Simulation summary

Calculations on RbV(CO3)2 (space group R-3m) with r2SCAN+rVV10 yield a largest atomic moment of 1.52 μB and a magnetisation of 0.00 T.